First-principles data

Within r2SCAN, a monoclinic Au2 Ga4 Sr3(001) slab (C2/m) (16.9 Å thick layer) is found to have a calculated E_gap of 0.00 eV.

Within HSE06, a hexagonal Ba1 Pt1 Te1(11-20) slab (P6_3/mmc) (9.2 Å thick layer) is found to have a calculated E_gap of 0.30 eV.

The (11-20) surface of SnGe3S2Se2 (R3m) (3.9 Å film) was studied in LDA, where its calculated E_gap equals 0.95 eV.

Within HSE06, an orthorhombic Ag1 Au2 Cu1 Sn2(010) slab (Cmme) (19.9 Å thick layer) is found to have a calculated E_gap of 0.00 eV.

The (11-20) surface of YScCTe (P63mc) (9.2 Å film) was studied in HSE06, where its calculated E_gap equals 0.99 eV.

A thin film exposing the (10-10) face of Ga3 Rh1 Sn2 Y3 (thickness ≈ 12 Å, indices referred to the ordered cell) was studied in HSE06, where its calculated E_gap equals 0.00 eV.

The (11-20) facet of hexagonal MoAs (molybdenum monoarsenide) (P-6m2) (10.0 Å thick layer) was studied in HSE06, where its calculated E_gap equals 0.00 eV.

an orthorhombic Ge1 Hf1 Pt1(001) slab (Pnma) (19.1 Å thick layer) was studied in r2SCAN+rVV10, where its calculated E_gap equals 0.00 eV.